Computed values

Within r2SCAN, a Ga atom (bonded to 4 O; 3.60 Å from the defect) at an O vacancy (charge 0; the missing O was bonded to 1 Ga and 3 Zn; nearest metals Ga at 1.6 Å, Zn at 1.6 Å, Zn at 2.1 Å, Zn at 2.4 Å and Ga at 3.4 Å) in amorphous mixed oxide of indium, gallium and zinc in the atomic proportions 1:3:6 (remark: such values missed their lab check; a learned potential made the glass) is found to have a quadrupole coupling C_Q of ⁷¹Ga of 17.7 MHz and a field-gradient asymmetry η of 0.45.
A Ga atom (bonded to 5 O; to 4 O without the defect; 3.66 Å from the defect) at interstitial H (charge -1; as H on metal; nearest metals Ga at 1.6 Å, Zn at 2.5 Å, Zn at 3.0 Å, Zn at 3.1 Å and Zn at 3.2 Å) in a-GaZnO (Ga:Zn = 2:1) was studied in LAK on r2SCAN geometries (remark: such values missed their lab check; a learned potential made the glass; usually not the lowest form at this charge), where its quadrupole coupling C_Q of ⁷¹Ga equals 7.2 MHz.
A Ga atom (bonded to 5 O at 1.84 to 2.11 Å) in amorphous mixed oxide of indium, gallium and zinc in the atomic proportions 1:4:1 (melt-quench model no. 6, without defects) was studied in HSE06 on r2SCAN geometries (remark: such values missed their lab check; a learned potential made the glass), where its quadrupole coupling C_Q of ⁷¹Ga equals 20.5 MHz.
Within HSE06 on r2SCAN geometries, a Ga atom (neighbours O at 1.86, 1.88 and 1.94 Å; H at 1.55 Å; nearest metal In at 3.01 Å; 1.55 Å from the defect) at an O vacancy holding one H (charge -1; as H on metal; the missing O was bonded to 1 In and 2 Ga; nearest metals Ga at 1.6 Å, In at 1.7 Å, Ga at 2.1 Å, In at 3.5 Å and In at 3.6 Å) in amorphous mixed oxide of indium, gallium and zinc in the atomic proportions 4:1:1 (remark: such values missed their lab check; a learned potential made the glass; it may ionize in a larger cell; metals trap two of the electrons, and in HSE06 such forms are almost never as stable as charge +1) is found to have a quadrupole coupling C_Q of ⁷¹Ga of -30.5 MHz and a field-gradient asymmetry η of 0.82.
Within r2SCAN, a Ga atom (bonded to 4 O; 3.51 Å from the defect) at interstitial H (charge +1; as a hydroxyl; nearest metals In at 2.5 Å, In at 2.6 Å, In at 2.8 Å, In at 2.9 Å and Ga at 3.1 Å) in amorphous In-Ga-Zn oxide (In:Ga:Zn = 2:3:1) (remark: such values missed their lab check; a learned potential made the glass) is found to have a quadrupole coupling C_Q of ⁷¹Ga of 11.7 MHz and a field-gradient asymmetry η of 0.53.
A Ga atom (bonded to 4 O; 3.91 Å from the defect) at interstitial H (charge -1; as H on metal; nearest metals Ga at 1.5 Å, Ga at 2.6 Å, Ga at 2.7 Å, In at 2.8 Å and Ga at 3.1 Å) in amorphous In-Ga oxide (In:Ga = 1:5) was studied in LAK on r2SCAN geometries (remark: such values missed their lab check; a learned potential made the glass; usually not the lowest form at this charge; includes a lasting rearrangement of the glass), where its quadrupole coupling C_Q of ⁷¹Ga equals 31.5 MHz.
Within r2SCAN, a Ga atom (bonded to 5 O at 1.88 to 2.07 Å) in a-GaZnO (Ga:Zn = 5:1) (melt-quench model no. 5, without defects) (remark: such values missed their lab check; a learned potential made the glass) is found to have a quadrupole coupling C_Q of ⁷¹Ga of 9.3 MHz and a field-gradient asymmetry η of 0.50.
Within r2SCAN, a Ga atom (bonded to 4 O; 3.55 Å from the defect) at an O vacancy (charge +2; the missing O was bonded to 2 In and 1 Ga; nearest metals Ga at 2.2 Å, In at 2.5 Å, Ga at 2.5 Å, In at 2.9 Å and In at 3.5 Å) in a-InGaO (In:Ga = 1:2) (remark: such values missed their lab check; a learned potential made the glass) is found to have a quadrupole coupling C_Q of ⁷¹Ga of 18.4 MHz and a field-gradient asymmetry η of 0.61.